| compound | system | method | remark | result |
|---|---|---|---|---|
| O$_{2}$ on the (111) face of fluorinated bixbyite Y$_{2}$O$_{3}$ with 3.1 bridging F/nm² | adsorbed without dissociation, 0.52/nm² | r2SCAN+rVV10 | - | slab deformation energy 0.00 eV; deformation energy of the adsorbate 0.00 eV; ΔE$_{int}$ of the deformed adsorbate and slab -0.27 eV; change in nonlocal dispersion energy on adsorption -0.12 eV; ΔZPE of adsorption 0.02 eV; largest harmonic wavenumber of the adsorbed species 1563 1/cm |
| TiCl$_{4}$ on the chlorinated monoclinic HfO$_{2}$(-111) slab, terminal Cl at 2.3 nm⁻² and bridging Cl at 6.9 nm⁻² | adsorbed without dissociation, 0.76/nm² | r2SCAN+rVV10 | - | slab deformation energy 0.00 eV; deformation energy of the adsorbate 0.00 eV; ΔE$_{int}$ of the deformed adsorbate and slab -0.38 eV; change in nonlocal dispersion energy on adsorption -0.29 eV; ΔZPE of adsorption 0.01 eV; largest harmonic wavenumber of the adsorbed species 507 1/cm |
| NO adsorbed on bare Mo(110) | coverage 0.89 per nm², intact | r2SCAN+rVV10 | - | slab deformation energy 0.24 eV; deformation energy of the adsorbate 2.49 eV; ΔE$_{int}$ of the deformed adsorbate and slab -6.69 eV; change in nonlocal dispersion energy on adsorption -0.20 eV; ΔZPE of adsorption 0.03 eV; largest harmonic wavenumber of the adsorbed species 729 1/cm |
| CF$_{3}$COOH/a-SiO$_{2}$ (4.1 F nm⁻²) | adsorbed without dissociation, 0.69/nm² | r2SCAN+rVV10 | one small patch, and a learned potential made the glass; the surface is metastable, as it has a lower form | slab deformation energy 0.04 eV; deformation energy of the adsorbate 0.04 eV; ΔE$_{int}$ of the deformed adsorbate and slab -0.71 eV; change in nonlocal dispersion energy on adsorption -0.37 eV |
| HfCl$_{4}$ on Si(111) terminated by one OH group per surface Si atom | adsorbed without dissociation, 0.87/nm² | r2SCAN+rVV10 | an idealized termination | slab deformation energy 1.42 eV; deformation energy of the adsorbate 1.56 eV; ΔE$_{int}$ of the deformed adsorbate and slab -4.12 eV; change in nonlocal dispersion energy on adsorption -0.50 eV; ΔZPE of adsorption 0.02 eV; largest harmonic wavenumber of the adsorbed species 372 1/cm |
| ZrCl4 adsorbed on hydroxylated bixbyite In2O3(111), with 3.4 bridging OH per nm² | coverage 0.56 per nm², intact | r2SCAN+rVV10 | at best metastable, as a reacted form is lower in r2SCAN+rVV10; a bond of the surface opens | slab deformation energy 2.88 eV; deformation energy of the adsorbate 2.08 eV; ΔE$_{int}$ of the deformed adsorbate and slab -7.96 eV; change in nonlocal dispersion energy on adsorption -0.58 eV; ΔZPE of adsorption 0.03 eV; largest harmonic wavenumber of the adsorbed species 360 1/cm |
| NH2 adsorbed on bare C54-TiSi2(001) | coverage 0.64 per nm², intact | r2SCAN+rVV10 | the thin slab distorts; the surface is metastable, as it has a lower form | slab deformation energy 0.15 eV; deformation energy of the adsorbate 0.03 eV; ΔE$_{int}$ of the deformed adsorbate and slab -3.84 eV; change in nonlocal dispersion energy on adsorption -0.13 eV; ΔZPE of adsorption 0.21 eV; largest harmonic wavenumber of the adsorbed species 3518 1/cm |
| CH$_{2}$ on a suspended single layer of MoS$_{2}$ | adsorbed without dissociation, 0.72/nm² | r2SCAN+rVV10 | - | slab deformation energy 0.06 eV; deformation energy of the adsorbate 0.05 eV; ΔE$_{int}$ of the deformed adsorbate and slab -1.89 eV; change in nonlocal dispersion energy on adsorption -0.14 eV; ΔZPE of adsorption 0.18 eV; largest harmonic wavenumber of the adsorbed species 3265 1/cm |
| CH4 adsorbed on hydroxylated monoclinic ZrO2(-111), with 4.5 bridging OH per nm² | coverage 0.75 per nm², intact | r2SCAN+rVV10 | - | slab deformation energy 0.01 eV; deformation energy of the adsorbate 0.01 eV; ΔE$_{int}$ of the deformed adsorbate and slab -0.30 eV; change in nonlocal dispersion energy on adsorption -0.14 eV; ΔZPE of adsorption 0.04 eV; largest harmonic wavenumber of the adsorbed species 3147 1/cm |
| atomic O adsorbed on GaAs(100)-(2×2), ending in As-S pairs | adsorbate density 0.78 nm^-2 | r2SCAN+rVV10 | a bond of the surface opens | slab deformation energy 0.91 eV; ΔE$_{int}$ of the deformed adsorbate and slab -5.89 eV; change in nonlocal dispersion energy on adsorption -0.06 eV; ΔZPE of adsorption 0.08 eV; largest harmonic wavenumber of the adsorbed species 801 1/cm |
| Al(tBu)3 adsorbed on hydroxylated α-Al2O3(0001), with 15.3 bridging OH per nm² | adsorbed without dissociation, 0.73/nm² | r2SCAN+rVV10 | a bond of the surface opens | slab deformation energy 1.63 eV; deformation energy of the adsorbate 0.83 eV; ΔE$_{int}$ of the deformed adsorbate and slab -3.39 eV; change in nonlocal dispersion energy on adsorption -0.79 eV |
| HfCl$_{4}$ adsorbed on AlN(10-10) carrying a single OH on every top-layer Al and a single H on every top-layer N | adsorbed without dissociation, 1.08/nm² | r2SCAN+rVV10 | the surface is metastable, as it has a lower form | slab deformation energy 0.80 eV; deformation energy of the adsorbate 1.31 eV; ΔE$_{int}$ of the deformed adsorbate and slab -4.57 eV; change in nonlocal dispersion energy on adsorption -0.51 eV; ΔZPE of adsorption 0.02 eV; largest harmonic wavenumber of the adsorbed species 360 1/cm |